Simulation summary

NbTeBr3 in P2/c, neutral Br vacancy (site 1 of 3), 40-atom cell
functional: BEEF-vdW
net μ_spin per cell: 1.001 μB
largest on-site spin moment: 0.519 μB

CdCu2Se3SnTe in No. 8, point defect Ni_Cu, dopant: Ni, 25%
functional: DFT-PBEsol
remark: doubtful
net μ_spin per cell: 0.491 μB
largest on-site spin moment: 0.315 μB

B2MnO6Sr in No. 148, point defect S_O, sublattice concentration 1/24
functional: DFT (r2SCAN)
net μ_spin per cell: 12 μB
largest on-site spin moment: 2.686 μB

orthorhombic AlBN2 in Imm2, substitutional zinc on the boron site (site 1 of 3), 25% Zn substitution
functional: revTPSS
remark: doubtful
net μ_spin per cell: 0.150 μB
largest on-site spin moment: 0.048 μB

Ga2S2Se in No. 109, point defect v_Ga[0], calculated in a cell of 40 atoms
functional: DFT (LDA)
net μ_spin per cell: 1 μB
largest on-site spin moment: 0.248 μB

Ba4HfO6 in R-3c, La substituting for Ba (6-fold site), 1 in 16
functional: r2SCAN+D3(BJ)
remark: doubtful
net μ_spin per cell: 0.104 μB
largest on-site spin moment: 0.004 μB

Al4P2AsSb in I-4, Si substituting for P (site 1 of 2), 1 in 8
functional: DFT-PBEsol
remark: doubtful
net μ_spin per cell: 0.332 μB
largest on-site spin moment: 0.053 μB

β-Sr2SiO4 in P21/c, Cd substituting for Si, 1 in 4
functional: TASK
net μ_spin per cell: 2 μB
largest on-site spin moment: 0.576 μB